AcCu3 (space group R-3m) was studied in r²SCAN+rVV10, where its G-modulus equals 27 GPa and its modulus of elasticity in tension equals 72 GPa.

Within DFT-HSE06, LiAu2TaO4 (space group C2/c, No. 15) is found to have a volume per atom of 13.0 Å³/atom.

The (010) surface of CoSc5Se5 (space group C2/m) was studied in DFT-r2SCAN, where its adsorption energy of the undissociated NH3 molecule with the r²SCAN meta-GGA equals -1.06 eV.

La4Cu3Ge2O6(0001) (space group P-3m1, No. 164) was studied in DFT-r2SCAN, where its γ_surf equals 0.37 J/m^2.

Within DFT-HSE06, Nd6CuW2O13Cl5 (space group P-1, No. 2) (remark: 4f levels left out) is found to have a calculated energy gap of 3.20 eV.

The (100) surface of PtCd (space group P4/mmm) was studied in DFT-r2SCAN, where its γ_surf equals 1.31 J/m^2.

YGeTe3 (space group P-31c, No. 163) was studied in DFT-r2SCAN, where its density equals 5.12 g cm⁻³, its energy relative to competing phases equals -15 meV per atom and its atomization energy per atom equals 3.85 eV atom⁻¹.

YAg3Si2O7 (space group P63/m, No. 176) was studied in DD-r²SCANH with spin-orbit coupling, where its DD-r²SCANH E_g(min. direct) − E_g(fundamental) equals 0.00 eV.